{"formula": "adsorbate-free hexagonal La2O3(0001)", "case": "C atom (bonded to 3 H and C) of intact adsorbed EtSH, adsorption density 0.83 nm⁻²", "xc": "PBEsol ΔSCF on r2SCAN+rVV10 geometries", "remark": "its lab check passed, but had no case like this; at best metastable, as a reacted form is lower; a little less sure, as it converged slowly", "core-level C 1s binding energy (from the vacuum level of the adsorbate-free surface, calibrated to one measured line) [eV]": 290.00}
{"formula": "clean 4H-SiC(11-20) surface", "case": "C atom (in C2H3O2; bonded to 2 O and C, and to C of the surface) of reacted acetic acid (split into C2H3O2 (on C and Si) and H (on C)), adsorption density 0.93 nm⁻²", "xc": "PBEsol ΔSCF on r2SCAN+rVV10 geometries", "remark": "other products may be lower", "core-level C 1s binding energy (from the vacuum level of the adsorbate-free surface, calibrated to one measured line) [eV]": 293.41, "core-level C 1s binding-energy shift (relative to the substrate's own line) [eV]": 5.31}
{"formula": "bare monoclinic ZrO2(-111)", "case": "C atom (bonded to 2 H, N and C; one of 4 alike) of intact adsorbed SiH2(NEt2)2, coverage 0.75 per nm²", "xc": "HSE06 ΔSCF on r2SCAN+rVV10 geometries", "remark": "its lab check passed, but had no case like this", "core-level C 1s binding energy (from the vacuum level of the adsorbate-free surface, calibrated to one measured line) [eV]": 290.60}
{"formula": "hydroxylated m-HfO2(-111) with terminal and bridging OH coverages of 2.3 and 2.3 nm⁻²", "case": "C atom (in C6H14O2Ti; bonded to H, O and 2 C; C-O 1.45 Å, C-C 1.52 Å) of the adsorbed product of the step O-H* + O-Ti(OiPr)3* → (O)2Ti(OiPr)2* + iPrOH (earlier: Ti(OiPr)4 binds at O-H and loses OiPr as iPrOH), adsorption density 0.76 nm⁻²", "xc": "r2SCAN ΔSCF on r2SCAN+rVV10 geometries", "remark": "its lab check passed, but had no case like this; the product may have lower forms", "core-level C 1s binding energy (from the vacuum level of the adsorbate-free surface, calibrated to one measured line) [eV]": 290.85}